1. Y2C3N6 (C2/m): GGA-PBEsol median optical transition energy 6.491 eV
2. Cs2Al2BiAsH2 (P3m1), SL with (m, n) = (2, 2): r²SCAN formation energy from the elements -0.4 eV per atom
3. GaBiSe (C2/m): HSEsol theoretical E_gap 0.8 eV
4. LuGe (Cmcm): LDA D(E) averaged from about 0.4 eV below to about 0.4 eV above E_F 0.462 states/eV per atom
5. MnFeCo (Cmmm), SL with (m, n) = (1, 1): MEAM (force field) volume 12 Å³/atom
6. UCo2Pt2Sn (Imm2), 1 + 1 superlattice: LDA D(E) averaged from about 0.4 eV below to about 0.4 eV above E_F 1.428 states/eV per atom, spin polarisation near the Fermi level 40.59 %, highest spin magnetic moment among all atomic sites 1.046 μ_B
7. Rb2AgAuC4 (Pmmm), SL with (m, n) = (1, 1): PBEsol+D3(BJ) (remark: doubtful: it includes the strain energy of another functional's geometry) formation energy from the elements 0.5 eV per atom
8. SmCoGe (P4/nmm): GGA-PBEsol crystallographic density D_x 8.464 g/cm3, mean nearest-neighbor separation 2.573 Å, lattice parameter a 3.975 Å, c-axis lattice parameter 7.001 Å, average bond length from Ge to its 4 closest atoms 2.358 Å
9. Cu3Au-type Pd3Pb: PBEsol+DMFT highest long-lived on-site d-electron moment in the paramagnetic (PM) phase 0.011 μ_B, highest instantaneous on-site magnetic moment of the d electrons 0.663 μ_B, mass enhancement m*/m 1.031
10. ordered Hg0.5Cd0.5Se (I-42d): rSCAN formation energy from the elements -0.5 eV per atom
11. ordered CaMg2Se1.5S1.5 (P2/m), SL with (m, n) = (1, 1): TASK (remark: doubtful) electron band mass 0.48 m0
12. Cr4CoRh (F-43m), SL with (m, n) = (1, 1): HSE formation energy from the elements 0.9 eV per atom